CsLiHgS2 in I-4m2 was studied in r²SCAN+rVV10, where its crystal density equals 5.32 g/cm3, its energy above the convex hull of competing phases equals 8 meV atom⁻¹ and its cohesive energy per atom equals 2.92 eV/atom.

LaHg₃ in P6₃/mmc was studied in DFT (PBE), where its crystal density equals 11.56 g/cm3, its energy above the convex hull of competing phases equals -71 meV atom⁻¹, its cohesive energy per atom equals 1.64 eV/atom and its density of states at the Fermi energy equals 0.70 per eV per atom. When it is measured, the density is 12.3 g/cm³ (Ni3Sn type, hexagonal, X-ray density, calculated from measured cell).

V₂SiO₄ in Fd-3m was studied in DFT (PBE), where its crystal density equals 4.43 g/cm3 and its cohesive energy per atom equals 5.96 eV/atom.

Within r2SCAN meta-GGA, Ru₇B₃ in P6₃mc is found to have a crystal density of 10.84 g/cm3, an energy above the convex hull of competing phases of 72 meV atom⁻¹, a cohesive energy per atom of 6.41 eV/atom and a density of states at the Fermi energy of 0.81 per eV per atom. Measurements on it find a density of 10.789 g/cm³ (X-ray).

Within r2SCAN meta-GGA, CuCrF₆ in R-3 is found to have a crystal density of 4.30 g/cm3, an energy above the convex hull of competing phases of -38 meV atom⁻¹ and a cohesive energy per atom of 4.00 eV/atom.

Within r2SCAN meta-GGA, ScCrTcRu in F-43m is found to have a crystal density of 8.49 g/cm3, an energy above the convex hull of competing phases of 235 meV atom⁻¹, a cohesive energy per atom of 5.08 eV/atom and a density of states at the Fermi energy of 0.80 per eV per atom.

Rb2TaSbO6 in P-6m2 was studied in r2SCAN meta-GGA, where its crystal density equals 6.42 g/cm3, its energy above the convex hull of competing phases equals 72 meV atom⁻¹ and its cohesive energy per atom equals 5.13 eV/atom.

Within DFT (PBE), U₃SnO in Pm-3m is found to have a crystal density of 13.68 g/cm3, an energy above the convex hull of competing phases of 251 meV atom⁻¹, a cohesive energy per atom of 5.79 eV/atom and a density of states at the Fermi energy of 2.41 per eV per atom.